formula, symmetry, system, observed, theory, remark, result
Ir2SnPb3, Pn-3m, +4.5% shear strain between [001] and [110], -, r2SCAN, -, shear stress σs 0.747 GPa
Pt6GaGe, No. 121, -, -, r2SCAN, -, formation enthalpy -0.4 eV per atom
calcium nitride hydride, No. 164, -, -, B3PW91, -, calculated lowest direct bandgap 3.252 eV
LaAuCu2, No. 160, -, -, SevenNet-0 (machine-learned potential), -, incompressibility 83 GPa
Hf2NbC3, No. 164, -, -, BLYP, -, mean density of states in a window of roughly ±0.2 eV centred on EF 0.285 states/eV per atom
SrCu4P2, No. 166, -, -, PBEsol, -, lowest ω_opt(Γ) (< 0 if imaginary) 83.91 cm⁻¹
Na2Ga2O2SSe, Pm, -2% biaxial strain in the (001) plane, -, MACE-MPA-0 (machine-learned potential), -, atomic volume 19 Å³/atom
Au2In3Sb, P-4m2, -, -, r2SCAN, -, mean density of states in a window of roughly ±0.2 eV centred on EF 0.378 states/eV per atom; Drude plasma energy ħω_p averaged over directions 5.682 eV; basal-plane Drude plasma energy ħω_p 5.905 eV; c-axis Drude plasma frequency 5.207 eV; directionally averaged resistivity–mean free path product 14.59 10⁻¹⁶ Ω m²; resistivity–mean free path product in the basal plane 13.44 10⁻¹⁶ Ω m²
CsK3Au2Bi2, No. 6, -, -, Hartree-Fock, -, "Voigt–Reuss–Hill shear modulus 4.75 GPa; polycrystalline Young's modulus (Hill) 12.65 GPa; frequency of the highest optical mode at Γ in the computed cell 138.3 cm⁻¹; E_mix (ref. Cs2AuBi and K2AuBi, both Cmcm) 14.16 meV atom⁻¹; Poisson's ratio (Voigt–Reuss–Hill average) 0.332; longitudinal sound velocity vl (polycrystalline) 1.941 km s⁻¹"
YbPd2Si2, No. 139, lattice fixed to that of YbNi2Si2, -, r2SCAN, -, "average distance from each atom to its closest neighbor 2.405 angstrom; ⟨dNN⟩ (Pd site, 4-fold coordination) 2.353 angstrom"
Hf4CoAg, No. 123, -, -, r2SCAN, -, formation enthalpy -0.2 eV per atom
PdGaO2, No. 194, -, -, optPBE-vdW, -, mean density of states in a window of roughly ±0.2 eV centred on EF 0.136 states/eV per atom
Sn3Ge4C, No. 156, at a pressure of 1.5 GPa, -, HSE06, -, calculated E_gap 0.0 eV
rhombohedral BaTiO3, R3m, +2% biaxial strain in the (10-10) plane, -, PET-OMat-S (machine-learned potential), -, E(ε) − E(0) 3.539 meV atom⁻¹; ⟨σ∥⟩ (tension positive) 2.094 GPa
Ag2HgSnS4, No. 121, uniaxial [001] strain of -1%, unstrained Ag2HgSnS4 (orthorhombic): band gap 1.38 eV (298 K), HSE06, -, calculated E_gap 1.0 eV
Ag2TeBr6, No. 148, -, -, r²SCAN+D3(BJ), -, lowest ω_opt(Γ) (< 0 if imaginary) 20.68 cm⁻¹
LaCu2P2, No. 139, -, -, HSEsol, without LO-TO splitting, highest-frequency Γ mode without LO–TO splitting 274 cm⁻¹
AgSn2, No. 166, -, -, PBEsol, -, formation enthalpy 0.0 eV per atom
Ba2Ca2Au4As3P, Cm, at 1 GPa, -, PBEsol, -, lowest ω_opt(Γ) (< 0 if imaginary) 47.22 cm⁻¹
Al5P2AsN2, I-4m2, at 1.5 GPa, -, PBEsol, -, atomic volume 16 Å³/atom
Sc2FeRuIn2, No. 38, uniaxial [100] strain of +3.6%, -, PBEsol, -, lowest ω_opt(Γ) (< 0 if imaginary) 105.6 cm⁻¹
Ni6BSn2, No. 225, -, -, PET-OMat-S (machine-learned potential), -, Voigt–Reuss–Hill shear modulus 46.71 GPa; polycrystalline Young's modulus (Hill) 128.3 GPa; C11 226.6 GPa; C12 138.9 GPa; C44 48.73 GPa; Poisson's ratio (Voigt–Reuss–Hill average) 0.373
Rb2NaP, No. 194, -, -, rSCAN, -, atomic volume 34 Å³/atom
Ti3Fe6In2Ga, No. 71, -, -, r2SCAN, doubtful, formation enthalpy -0.1 eV per atom